interstitial-type O defect near the boundary of non-crystalline HfO₂ on non-crystalline InGaZnO₄ (6.1 Å into the amorphous InGaZnO4 from interface 1, bonded to 1 In + 1 O + 1 Zn at charge 0, bonded to 3 Ga + 1 In at charge -2) was studied in HSE06 (remark: one site in one model), where its net spin moment (charge state -1) equals 1 μB, its length of the O atom's shortest bond, to Ga (charge state -1) equals 1.908 Å, its intrinsic atomic orbital (IAO) charge of the O atom (charge state -1) equals -0.54 e and its largest Hirshfeld spin of one atom, on O (charge state -1) equals 0.68 μB.
A C atom (in C6O5W; bonded to W, and to 2 Si and 2 Ti of the surface) of reacted W(CO)6 (split into C6O5W (on Si and Ti) and O (on Si and Ti)) on bare C54-phase TiSi₂(001) (areal coverage of 0.64 per square nanometer) was studied in r2SCAN+rVV10 (remark: the thin slab distorts; the surface is metastable, as it has a lower form; other products may be lower), where its bond length C-W equals 2.28 Å, its shortest bond length C-Si (to the surface) equals 1.83 Å, its longest bond length C-Si (to the surface) equals 1.84 Å, its shortest bond length C-Ti (to the surface) equals 2.21 Å, its longest bond length C-Ti (to the surface) equals 2.50 Å and its height above the adsorbate-free surface's top heavy atom equals 0.8 Å.
Within HISS, V_As near the In₀.₅Ga₀.₅As/InP(001) interface, with the In₀.₅Ga₀.₅As pseudomorphic (9.6 Å into In₀.₅Ga₀.₅As from interface 2, local environment 2 Ga + 2 In) (remark: one site in one model; not converged with the cell's size; the same calculation in HSE06 missed its lab check) is found to have an effective correlation energy U (charge 0) of -0.04 eV and an effective correlation energy U (charge -1) of 0.45 eV.
interstitially dissolved O in the subsurface region of CoSi₂(110) terminated by Co and Si (weakest-bound O at 4.9 atoms/nm² (4/cell), most stable subsurface site at depth ≤ 2.15 Å, others still adsorbed) was studied in rev-vdW-DF2 (remark: a whole plane shifted sideways, so it may depend on the slab's size), where its height of O above the clean surface's top atoms equals -1.62 Å, its distance from O to the nearest Si equals 1.71 Å, its distance from O to the nearest Co equals 1.91 Å, its distance from O to the nearest other O of the layer equals 2.85 Å and its Bader charge of O equals -1.57 e.
A Re-for-Cd substitution in cubic cadmium telluride (spin state with total moment 4 μB for defect charge +1 and 5 μB for defect charge 0, metastable form of the defect at charge +1) was studied in HISS (remark: such values missed their lab check), where its emission width at 0 K (electron capture at charge +1) equals 0.14 eV and its emission width at 0 K (hole capture at charge 0) equals 0.11 eV.
O at the Σ5 (001) twist grain boundary in fcc Al (interstitial, 2.51 solute atoms per nm²) was studied in PBEsol + Landauer transport (remark: the same calculation in r2SCAN missed its lab check on pure metals' clean boundaries; the solute changed the boundary's structure; may not be converged), where its specific resistance added to the clean boundary's equals 0.111 fΩ m², its specific resistance equals 0.334 fΩ m², its mean electron reflection probability equals 34.0 % and its Landauer conductance per area equals 1.018 ×10¹⁵ S/m².
the Ir(acac)3/O₂ thermal ALD process for Ir on Ir(100) (doses: 10 Pa for 2 s then 100 Pa for 10 s, with 5 s purges, acac: acetylacetonate) was studied in a mean-field microkinetic model on r2SCAN+rVV10//rev-vdW-DF2 (worse than guessing on published processes) (remark: this model missed its lab check; the model has no sink for the precursor's carbon, so any that stays limits growth; saturation is unsure, as dense layers rebuild the surface; no growth of Ir, with solid IrO2 favoured; that may be false, as this functional puts deposition too far uphill), where its net Ir growth per cycle (100 °C) equals 0.00 atoms/nm².
Within rev-vdW-DF2//r2SCAN+rVV10, GaMe3 adsorbed on bare diamond(100), with symmetric dimers (2×1) (adsorbed as the whole molecule, 0.99 per square nanometre) (remark: the same calculation in r2SCAN+rVV10 missed its lab check; partly dissociated, with a bond stretched by over 18%; at best metastable, as a reacted form is lower in r2SCAN+rVV10) is found to have an adsorption energy (negative if bound) of -2.83 eV.
One impact of a neutral 35 eV Ar atom on Mo(110) surface with θ_O = 0.5 ML in threefold hollow sites and (2×1) order (normal incidence, aimed 0.1 Å from the highest atom (O), path passing 0.10 Å from O 1.1 Å above the top and 1.65 Å from Mo at the top, slab at 0 K, depth below the host's highest atom (negative above)) was studied in r2SCAN molecular dynamics (remark: one trajectory, not a mean), where its distance from the projectile to its nearest atom (at 1 fs) equals 3.32 Å, its distance from the projectile to its nearest atom (at 6 fs) equals 2.67 Å, its distance from the projectile to its nearest atom (at 11 fs) equals 2.04 Å, its distance from the projectile to its nearest atom (at 16.1 fs) equals 1.54 Å, its distance from the projectile to its nearest atom (at 23.1 fs) equals 1.42 Å and its distance from the projectile to its nearest atom (at 52.8 fs) equals 1.99 Å.
the reaction CH3CHCHC* → CH2CHCHC* + H* on Al/Ru-terminated RuAl(110) was studied in RPBE//rev-vdW-DF2 (remark: not checked against measurements), where its reaction energy (each species adsorbed separately) equals 0.10 eV.
Within r2SCAN+rVV10 with HSE06 band edges, Co on Mo's site in 2H-MoSe2 (space group P63/mmc) (in the growth that favours it most, with chemical potentials relative to the elements of -0.26 eV for Co and -1.39 eV for Mo) (remark: the defect may not keep this charge in a larger cell; not checked against measurements) is found to have a formation energy with Fermi level at valence band top (charge +2) of 2.45 eV and a formation energy with Fermi level at valence band top (charge -3) of 5.92 eV.
F⁻-mediated splitting of SiF₃-Ge(GeH₃)₃ (SiGe model cluster) at its Si–Ge bond under aqueous conditions (3 additional explicit water molecules, 1 M etchant, associative mechanism) was studied in PBE0-D3(BJ)/SMD//B3LYP-D4 (remark: this method missed its lab check), where its Gibbs energy of the fourth intermediate relative to the separated reactants (with the bond broken and a new group on the center, 25 °C) equals -0.5 kJ/mol, its Gibbs energy of the fifth transition state relative to the separated reactants (H transfer, 25 °C) equals 0.2 kJ/mol and its Gibbs energy of the product complex relative to the separated reactants (25 °C) equals -86.4 kJ/mol.
the reaction Ru(EtCp)2* → Ru(cyclo[C(CH2CH3)CCHCHCH])(EtCp)* + H* on Ru(10-15) precovered with 1.2 (EtCp) per nm² (simulation cell of 1.69 nm² in the surface plane) was studied in harmonic transition-state theory on r2SCAN+rVV10//rev-vdW-DF2 (remark: the same calculation in rev-vdW-DF2 missed its lab check on clean surfaces' barriers; may be too fast, as any rise to the separated fragments isn't counted), where its log10 of the reaction probability per collision from the gas (300 °C, if the layer doesn't block it) equals 0.0.
A C atom (bonded to 3 H and C; C-C 1.52 Å; one of 2 alike) of intact adsorbed Ti(OiPr)4 on bare Cu(111) (coverage 0.67 per nm²) was studied in r2SCAN on r2SCAN+rVV10 geometries, where its Bader charge of C (ground state) equals 0.00 e.
The reaction O-SnMe(NMe2)2* + H2O → O-SnMe(NMe2)(OH)* + HNMe2 (co-reactant's ligand exchange; following O-H* + SnMe(NMe2)3 → O-SnMe(NMe2)2* + HNMe2; the grafted Sn is bonded to one O and one OH of the surface) on hydroxylated rutile SnO₂(110) with 4.7 terminal and 4.7 bridging OH groups per nm² (1.29 nm² slab cell) was studied in rev-vdW-DF2//r2SCAN+rVV10 (remark: not checked against measurements; sensitive to the slab's thickness), where its adsorption energy before reaction (negative if bound) equals -0.69 eV and its reaction energy (from the separated reactants to the separated products) equals -0.40 eV.
Within HSE06, vanadium diffusing interstitially in zinc blende boron nitride (path: the lowest for long-range travel, charge +2) (remark: a change of spin could lower the barrier; a rival form or path lies close; not checked against measurements) is found to have a lowest principal value of the saddle's elastic dipole less the ground state's orientation average (positive if it expands the crystal) of -14.1 eV, a middle principal value of the saddle's elastic dipole less the ground state's orientation average (positive if it expands the crystal) of -1.4 eV and a highest principal value of the saddle's elastic dipole less the ground state's orientation average (positive if it expands the crystal) of 5.2 eV.
Within r2SCAN, vacancy-mediated Be diffusion on the Ca sublattice in fluorite calcium fluoride (path: the lowest for long-range travel, charge -2) (remark: a rival form or path lies close; not checked against measurements) is found to have a migration barrier at a hydrostatic volume change of -1.5% of 1.768 eV, a migration barrier at a hydrostatic volume change of +1.5% of 1.625 eV, a migration barrier at -2% biaxial strain in the (001) plane in the most favourable orientation of 1.602 eV, a migration barrier at +2% biaxial strain in the (001) plane in the most favourable orientation of 1.433 eV, a migration barrier at -1% strain under uniaxial stress along [110] in the most favourable orientation of 1.665 eV and a migration barrier at +1% strain under uniaxial stress along [110] in the most favourable orientation of 1.657 eV.
Within r2SCAN on HSE06 geometries, a Ti-for-Hf substitution neighboring an O monovacancy in hafnium orthosilicate (space group I4₁/amd) (charge -1, spin 1/2, about Cs symmetry, nucleus: Si with 3 O at 1.68 to 1.69 Å, 3.37 Å from the atom with the most spin) is found to have a net spin on the atom (in its Voronoi cell) of -0.015 electrons.
Within LAK on r2SCAN geometries, an O atom (bonded to 2 In and 1 Ga; 2.46 Å from the defect) at an O vacancy holding one H (charge -1; as H on metal; the missing O was bonded to 3 In; nearest metals In at 1.9 Å, In at 2.0 Å, In at 2.4 Å, In at 3.0 Å and Ga at 3.5 Å) in amorphous In-Ga-Zn-O (In:Ga:Zn = 3:2:1) (remark: such values missed their lab check; a learned potential made the glass; metals trap two of the electrons, and in HSE06 such forms are almost never as stable as charge +1) is found to have a quadrupole coupling C_Q of ¹⁷O of 5.52 MHz.
Within PBE0-D3(BJ)/SMD//B3LYP-D4 with 12 explicit outer waters, the reaction [Sn(C₆H₄O₂)(OH)₂(H₂O)₂] + C₆H₆O₂ ⇌ [Sn(C₆H₄O₂)₂(H₂O)₂] + 2 H₂O in aqueous solution (ligand, in any protonation state: catecholate) (remark: not checked against measurements, and ωB97M-V/SMD's mean absolute error on binding constants is 2.5 log units) is found to have a log10 of the equilibrium constant at 25 °C of 2.0.
Within RPBE//rev-vdW-DF2, AlI₃ on Al/Ni-terminated NiAl(110) in the presence of preadsorbed chlorine (7.5 × 10¹⁴ atoms/cm²) (simulation cell of 0.94 nm² in the surface plane) (remark: the same calculation in rev-vdW-DF2 missed its lab check on clean surfaces; it may split as it lands; it binds differently on the clean surface) is found to have a change in adsorption energy from the clean surface (positive if weaker) of 0.90 eV.
Within PBEsol with a finer k-mesh on r2SCAN+rVV10 geometries, a shorted capacitor of tetragonal (P4mm) BaTiO3 (001) between Pt(001) electrodes (17 cation planes thick, ending in BaO, fcc Pt strained to fit the film, abrupt single-domain model, with Pb in place of all the outermost cations at its top interface) (remark: not checked against measurements) is found to have an energy difference between the polarities (polarized up minus down) of 0.35 J/m².
Within r2SCAN, a Si vacancy near the SiO₂/Si₀.₇₅Ge₀.₂₅(001) interface (Si₀.₇₅Ge₀.₂₅ strained to Si) (3.5 Å into Si₀.₇₅Ge₀.₂₅ from interface 1, local environment 1 Ge + 3 Si) (remark: one site in one model; one charge is only metastable; a nearby site is lower; a lower state of another sort isn't counted; includes a wider rearrangement of the stack; the same calculation in HSE06 missed its lab check) is found to have a transition level above valence band of Si0.75Ge0.25 (+1/0) of -0.46 eV.
An O atom (bonded to 2 In and 2 Zn at 1.97 to 2.18 Å) in amorphous In-Ga-Zn oxide (In:Ga:Zn = 2:1:2) (defect-free, quenched sample 7) was studied in r2SCAN (remark: such values missed their lab check; a learned potential made the glass), where its quadrupole coupling C_Q of ¹⁷O equals -1.86 MHz and its field-gradient asymmetry η equals 0.76.